Fe2CoAl (Immm, No. 71)
functional: Meep, on r2SCAN
wire-grid extinction ratio at 193 nm: 26.2 dB
wire-grid transmittance at 193 nm: 28 %

Li4Pt3Zn2 (Cccm, No. 66), (010) facet
functional: r2SCAN+rVV10
surface energy: 1.19 J/m²

ScZr3N4 (Pm-3m, No. 221)
functional: r2SCAN
resistivity at 300 K of a square wire 8 nm wide in r2SCAN: 20.2 μΩ cm

MgSc2S3 (P-3m1, No. 164)
functional: r2SCAN
spread of the superconducting gap over the Fermi surface in r2SCAN, with any correction for spin-orbit coupling: 99 %
London penetration depth without defects in r2SCAN, with any correction for spin-orbit coupling: 77 nm
coherence length without defects in r2SCAN, with any correction for spin-orbit coupling: 138 nm
product of λ and the phonons' mean square energy in r2SCAN, with any correction for spin-orbit coupling: 268 meV²
logarithmic mean energy of the phonons that couple in r2SCAN, with any correction for spin-orbit coupling: 18.2 meV

NaAlSe2 (I4/mcm, No. 140)
functional: AMSET without the carriers' screening of phonons (r2SCAN's bands fitted to HSE06's, with spin-orbit coupling)
mobility of electrons at 600 K by AMSET: 30 cm²/(V s)
peak power factor with electrons at 600 K by AMSET: 1.9 μW/(cm K²)
Seebeck coefficient with 10¹⁹ electrons per cm³ at 600 K by AMSET: -196 μV/K
peak figure of merit with electrons at 600 K for an assumed lattice: 0.10
mobility of electrons at 600 K by AMSET along the second-best axis: 30 cm²/(V s)
rate at which polar phonons scatter electrons in the pure crystal at 600 K: 257.7 per ps

FeAlTeO6 (P-31c, No. 163)
functional: r2SCAN+U
density: 5.52 g/cm³
energy above competing phases: 70 meV/atom

Lu2O2(O2) (C2/m, No. 12)
functional: Boltzmann equation in r2SCAN
share of the lattice thermal conductivity that is tunnelling between modes at 300 K by the Boltzmann equation in r2SCAN: 0.75 %
ratio of the best direction's lattice thermal conductivity to the worst's at 300 K by the Boltzmann equation in r2SCAN: 1.25
lattice thermal conductivity in its worst direction at 300 K by the Boltzmann equation in r2SCAN: 18.11 W/(m K)
mean width of the phonons, as a share of their frequency, at 300 K by the Boltzmann equation in r2SCAN: 1.12 %
mean lattice thermal conductivity at 300 K by the Boltzmann equation in r2SCAN: 20.81 W/(m K)
mean lattice thermal conductivity in r2SCAN at 300 K in grains of 20 nm: 6.16 W/(m K)

Ca6TiO8 (Fm-3m)
functional: r2SCAN
share of the positive part of the expansion at 300 K that modes with a negative Grüneisen parameter cancel, by r2SCAN: 0.00 %
mean linear thermal expansion at 300 K in the full quasi-harmonic approximation by r2SCAN: 11.6 10⁻⁶/K

Fe13Ge3 (Pm-3m, No. 221), (111) facet
functional: r2SCAN
surface energy: 2.08 J/m²

Ca2AlTiO5 (Ima2, No. 46)
functional: r2SCAN
width of the clear window above the lowest plasmon: 3.49 eV
width of the hyperbolic range of photon energy: 1.05 eV
chroma C*: 6
lightness L*: 31
redness a*: -2
yellowness b*: -6

InAl2N3 (Cmc21, No. 36)
functional: a calculation of effective masses (r2SCAN on HSE06's structure, without spin-orbit coupling)
density-of-states mass of the electrons: 0.28 mₑ
density-of-states mass of the holes: 2.00 mₑ
mean hole mass: 1.57 mₑ
electrons' least distance to the next band, among the states near their edge: 2.33 eV
electron mass in the lightest direction: 0.28 mₑ
electron mass in the heaviest direction: 0.29 mₑ

bct elemental tin (I4/mmm, No. 139)
functional: r2SCAN+rVV10, calibrated
isomer shift of ¹¹⁹Sn: 2.93 mm/s

ScAl3N4 (I-42m, No. 121), (110) facet
functional: r2SCAN
surface energy: 2.09 J/m²

chalcopyrite ZnSiP2 (I-42d)
functional: r2SCAN
density: 3.41 g/cm³
energy above competing phases: -156 meV/atom
cohesive energy: 3.63 eV/atom
measured: density 3.39 g/cm³ (X-ray)

Ga2GeS (I-42d, No. 122)
functional: HSE06
calculated least direct gap: 1.47 eV
density: 4.55 g/cm³
energy above competing phases: 20 meV/atom

Zr5N4 (I4/m, No. 87)
functional: r2SCAN
density: 7.02 g/cm³
energy above competing phases: 5 meV/atom
cohesive energy: 7.04 eV/atom
states at Fermi level: 0.51 per eV per atom

Ca2SnGeN4 (I-42m, No. 121)
functional: r2SCAN
bulk modulus: 125 GPa

SrBiO3 (P21/c, No. 14)
functional: the Bethe-Salpeter equation (on r2SCAN's bands, from G0W0's gap)
calculated photon energy of the first bright exciton (counted from G0W0's gap): 1.92 eV

Hf4Al3 (P6/mmm, No. 191)
functional: r2SCAN
formation energy: -0.45 eV per atom

Co2HfAl (Fm-3m, No. 225)
functional: r2SCAN
mean absorption of a small sphere in water from 400 to 700 nm: 10.7 μm² per μm³

CdGa4Sb4S (R3m, No. 160)
functional: HSE06
magnetic moment: 0.00 μB per atom

orthorhombic bismuth orthotantalate
functional: strained cells' levels (r2SCAN, without spin-orbit coupling)
holes' deformation potential: 2.0 eV

In3Se2 (R-3m)
functional: r2SCAN+rVV10
formation energy: -0.48 eV per atom

AgZnGaTe3 (Cm, No. 8), (010) facet
functional: r2SCAN
surface energy: 0.26 J/m²